Simulation summary

crystal	symmetry	case	method	remark	result	observed
CoNi4Si10	Immm	neutral Ni vacancy (site 1 of 2), 30-atom cell	GGA-PBEsol	-	density of electronic states g(E) within roughly 0.4 eV on either side of the Fermi level 0.264 states/eV per atom	-
Pt$_{3}$Se$_{4}$S$_{2}$	R3	-	GGA-PBE	doubtful	density of electronic states g(E) within roughly 0.4 eV on either side of the Fermi level 0.200 states/eV per atom	-
GaAlN$_{2}$	P$\bar{4}$m2	(100) surface plane, slab thickness = 14.1 Å	GGA-PBEsol	-	surface energy γ 2.2 J m⁻²	-
Ba$_{2}$SrPbF$_{4}$Cl$_{2}$I$_{2}$	Pm	-	SevenNet-l3i5+D3(BJ) (machine-learned potential)	-	heat of formation -2.9 eV/atom	-
K$_{3}$P	P6$_{3}$/mmc	(0001) surface plane, slab thickness = 4.9 Å	PBE0@PBE	-	electron affinity (EA) 1.4 eV	-
In	I4/mmm	(001) surface plane, slab thickness = 10.8 Å	PBE+D3(BJ)	doubtful	density of electronic states g(E) within roughly 0.2 eV on either side of the Fermi level 0.613 states/eV per atom	-
Ti2TaNbAl12	Pmmm	neutral Ti vacancy, 32-atom cell, from the pure elements	PET-MAD-S 1.6 (machine-learned potential)	-	formation energy 3.1 eV	-
GaAl$_{2}$As$_{2}$Sb	P3m1	-	HSE	-	calculated band gap 0.7 eV	-
r-BN	R3m	sheet, 2 layers	r2SCAN+rVV10	doubtful	electron affinity (EA) 0.9 eV	BN (cubic, F-43m): electron affinity = -0.3 eV
InAl$_{2}$N$_{3}$	P3m1	(11$\bar{2}$0) surface plane, slab thickness = 6.5 Å	GGA-PBE	-	ionization energy 5.3 eV	-
MgZnO$_{2}$	Pmc2$_{1}$	(010) surface plane, slab thickness = 11.2 Å	HSE06@PBE	-	electron affinity (EA) 3.2 eV	-
InAlO$_{3}$	R32	Zn dopant on an Al site, sublattice concentration 1/8	GGA-PBE	-	net magnetic moment of the simulation cell (spin only) 1 μB; maximum spin magnetic moment on a single atom 0.105 μB	-
Pt2Si3	P63/mmc	-	MACE-MPA-0 (machine-learned potential)	-	cell volume per atom 16 Å3/atom	-
InGaSe$_{2}$	R3m	free-standing 2D crystal, 2L	LDA	doubtful	electron affinity (EA) 4.8 eV	-
Ga$_{2}$AsSb	Pmc2$_{1}$	-	GGA-PBE	-	heat of formation -0.2 eV/atom	-
Mg$_{3}$H$_{2}$Cl$_{4}$	I4/mmm	(100) surface plane, slab thickness = 14.6 Å	PBE+D3	-	electron affinity (EA) 3.5 eV	-
PtSn4	Ccce	(110) surface, 8.4 Å film	GGA-PBEsol	-	density of electronic states g(E) within roughly 0.2 eV on either side of the Fermi level 0.482 states/eV per atom	-
HfZrN$_{2}$	P$\bar{6}$m2	(11$\bar{2}$0) surface plane, slab thickness = 7.9 Å	GGA-PBE	-	work function Φ 3.9 eV	-
Sc4MgZnS8	F-43m	-	GGA-PBE	doubtful: it includes the strain energy of another functional's geometry	mixing enthalpy with respect to Fd$\bar{3}$m Sc$_{2}$ZnS$_{4}$ and Fd$\bar{3}$m Sc$_{2}$MgS$_{4}$ 2.446 meV per atom	-
Mn3Al	Fm-3m	(110) surface, 6.1 Å film	GGA-PBE	not the ground state; doubtful: the run may have ended in a false, metastable or unconverged electronic or spin state	work function Φ 4.8 eV	-
GeSiO$_{4}$	C2	(001) surface plane, slab thickness = 12.7 Å	GGA-PBEsol	-	mean nearest-neighbour distance 1.658 Å; film thickness measured between the outermost atomic centers 12.61 Å; smallest interatomic separation 1.628 Å	-
C15 ZrV2	Fd-3m	neutral Zr vacancy, 24-atom cell, V-rich	vdW-DF-cx	-	formation energy 4.1 eV	-
Al2CS	R3m	(11-20) surface, 3.5 Å film	PBE0@PBE	-	ionization energy 5.8 eV	-
Mo2TeS3	Cm	-	PBE+D3(BJ)	-	average layer-to-layer distance 6.335 Å	-
wurtzite MgO	P6$_{3}$mc	(11$\bar{2}$0) surface plane, slab thickness = 6.6 Å	LDA	-	electron affinity (EA) 3.0 eV	MgO (Fm-3m): electron affinity = 1 eV
GeIn2Te4	-	neutral Ge vacancy in a sheet, 28-atom cell	GGA-PBEsol	-	work function Φ 5.4 eV	-
GaAl$_{5}$Sb$_{5}$As	Pmm2	-	PET-MAD-S 1.6 (machine-learned potential)	-	bulk elastic modulus 53 GPa	-
CdZnTe2	P-4m2	neutral Te-on-Cd antisite, 32-atom cell	r²SCAN	-	calculated widest DOS gap near the Fermi level E$_{F}$ 1.074 eV; calculated occupied-unoccupied gap 1.074 eV	-
Hf2Zr3N5	C2/m	-	GGA-PBE	-	density of electronic states g(E) within roughly 0.4 eV on either side of the Fermi level 0.315 states/eV per atom	-
ZrTiS$_{4}$	P2$_{1}$/m	-	HSE	-	calculated minimum vertical band gap 1.318 eV	-
CaNi$_{2}$As$_{2}$	I4/mmm	(100) surface plane, slab thickness = 6.2 Å	LDA	-	density of electronic states g(E) within roughly 0.2 eV on either side of the Fermi level 0.515 states/eV per atom	-
Bi$_{2}$Sb$_{2}$SeTe$_{5}$	-	neutral Te monovacancy (site 3 of 5) in a sheet, calculated in a cell of 20 atoms	RPBE	doubtful	work function Φ 4.2 eV	-